Computed values

formula  symmetry  case  functional  remark  energy relative to the Imma ordering [meV atom⁻¹]
Zr2SeS  Ama2, #40  -  TM  doubtful: it includes the strain energy of another functional's geometry  -7.045
Cs2Rb2TeSe  C2/c  Imm2 order  PBEsol  doubtful: it relaxed to a cell whose proportions differ from the given one's by over 8%  0.001